{"formula": "Rh4AuCd3", "sg": "P4/mmm", "case": "on the lattice of Rh4AuIn3", "xc": "BEEF-vdW", "average DOS within approximately ±0.2 eV of the Fermi level [states/eV per atom]": 1.350}
{"formula": "Co5Al4Ge", "sg": "P4/mmm", "xc": "hybrid DFT (HSE06)", "average DOS within approximately ±0.2 eV of the Fermi level [states/eV per atom]": 0.221, "max. atomic spin moment m_s [μB]": 0.985}
{"formula": "SrCo2O3", "sg": "Cmmm", "case": "+3.38% shear strain between [001] and [010]", "xc": "DFT (r2SCAN)", "average DOS within approximately ±0.2 eV of the Fermi level [states/eV per atom]": 0.410, "spin polarization near E_F [%]": -47.65, "total energy per atom referenced to zero strain [meV per atom]": 0.860, "shear component of the stress tensor [GPa]": 0.625}
{"formula": "ZnMg5", "sg": "Amm2", "xc": "DFT-PBEsol", "average DOS within approximately ±0.2 eV of the Fermi level [states/eV per atom]": 0.353}
{"formula": "gadolinium ditelluride", "sg": "P4/nmm", "case": "[001] axis strained by +2%, remaining dimensions unchanged", "xc": "hybrid DFT (HSE06)", "remark": "doubtful", "average DOS within approximately ±0.2 eV of the Fermi level [states/eV per atom]": 0.146}
{"formula": "SnHf2S5Te", "sg": "P3m1", "xc": "DFT (LDA)", "average DOS within approximately ±0.2 eV of the Fermi level [states/eV per atom]": 0.142}
{"formula": "Hg2PdZr", "sg": "P4/mmm", "xc": "DFT (LDA)", "average DOS within approximately ±0.2 eV of the Fermi level [states/eV per atom]": 0.924}
{"formula": "Ag6Au2Mn", "sg": "P-1", "case": "ε_[100] = -2%, uniaxial", "xc": "hybrid DFT (HSE06)", "average DOS within approximately ±0.2 eV of the Fermi level [states/eV per atom]": 0.253, "spin polarization near E_F [%]": -6.91, "max. atomic spin moment m_s [μB]": 4.540}